compound, system, method, remark, result
non-crystalline In–Ga–Zn oxide with [In]:[Ga]:[Zn] = 1:1:2, "In atom (with a share of the trapped electrons; neighbours O at 2.15, 2.25, 2.26, 2.26 and 2.47 Å; nearest metal Zn at 2.60 Å; 4.14 Å from the defect) at interstitial H (charge -1; as a hydroxyl; nearest metals Zn at 2.5 Å, Zn at 2.5 Å, Zn at 2.7 Å, Ga at 2.8 Å and In at 3.1 Å)", HSE06 on r2SCAN geometries, "such values missed their lab check, which had only other elements; a learned potential made the glass; it may ionize in a larger cell; metals trap two of the electrons, and in HSE06 such forms are almost never as stable as charge +1; includes a lasting rearrangement of the glass", QCC C_Q for In-115 93 MHz; quadrupole asymmetry parameter η 0.74
a-InGaO (In:Ga = 1:5), "In atom (bonded to 5 O and 1 H; to 5 O without the defect; 1.99 Å from the defect) at an O vacancy holding two H (charge 0; as two H on metals; the missing O was bonded to 1 In and 2 Ga; nearest metals Ga at 2.0 Å, In at 2.0 Å, Ga at 2.4 Å, Ga at 3.0 Å and Ga at 3.2 Å)", HSE06 on r2SCAN geometries, "such values missed their lab check, which had only other elements; a learned potential made the glass", QCC C_Q for In-115 192 MHz
amorphous form of In2O3, "In atom (bonded to 6 O; 3.86 Å from the defect) at interstitial H (charge -1; as H on metal; nearest metals In at 1.7 Å, In at 3.1 Å, In at 3.1 Å, In at 3.2 Å and In at 3.5 Å)", LAK on r2SCAN geometries, "such values missed their lab check, which had only other elements; a learned potential made the glass; usually not the lowest form at this charge; includes a lasting rearrangement of the glass", QCC C_Q for In-115 -146 MHz
non-crystalline In–Ga–Zn oxide with [In]:[Ga]:[Zn] = 4:1:1, "In atom (bonded to 6 O at 2.08 to 2.31 Å), pristine structure from quench run 7", LAK on r2SCAN geometries, "such values missed their lab check, which had only other elements; a learned potential made the glass", QCC C_Q for In-115 -222 MHz
a-InZnO (In:Zn = 2:1), "In atom (bonded to 5 O; to 6 O without the defect; 2.69 Å from the defect) at an O vacancy (charge +2; the missing O was bonded to 4 In; nearest metals In at 2.4 Å, In at 2.5 Å, In at 2.5 Å, In at 2.7 Å and Zn at 3.5 Å)", HSE06 on r2SCAN geometries, "such values missed their lab check, which had only other elements; a learned potential made the glass", QCC C_Q for In-115 226 MHz
a-InZnO (In:Zn = 1:2), "In atom (bonded to 6 O; 3.78 Å from the defect) at an O vacancy holding two H (charge 0; as two H on metals; the missing O was bonded to 2 In and 2 Zn; nearest metals Zn at 1.9 Å, In at 2.4 Å, Zn at 2.6 Å, In at 2.8 Å and Zn at 3.0 Å)", r²SCAN, "such values missed their lab check, which had only other elements; a learned potential made the glass", QCC C_Q for In-115 -173 MHz; quadrupole asymmetry parameter η 0.60
non-crystalline In–Ga–Zn oxide with [In]:[Ga]:[Zn] = 5:1:3, "In atom (bonded to 5 O at 2.14 to 2.16 Å), pristine structure from quench run 5", LAK on r2SCAN geometries, "such values missed their lab check, which had only other elements; a learned potential made the glass", QCC C_Q for In-115 252 MHz
amorphous InGaZnO4, "In atom (bonded to 5 O; 3.35 Å from the defect) at an O vacancy holding one H (charge -1; as H on metal; the missing O was bonded to 1 Ga and 3 Zn; nearest metals Zn at 1.6 Å, Zn at 1.8 Å, Ga at 1.9 Å, Zn at 2.0 Å and In at 3.4 Å)", LAK on r2SCAN geometries, "such values missed their lab check, which had only other elements; a learned potential made the glass; metals trap two of the electrons, and in HSE06 such forms are almost never as stable as charge +1", QCC C_Q for In-115 -125 MHz